Computed values

crystal	system	functional	remark	formation energy of the Ru vacancy [eV]	formation energy of the Ru self-interstitial [eV]
Ru self-diffusion along the coincidence interface of Ru(0001) with N-terminated TiN(111)	matched at 16:13 surface cells, rotated by 13.9°, TiN strained by 0.3% and 0.3%	r2SCAN	this method missed its lab check; an idealized interface	0.77	4.85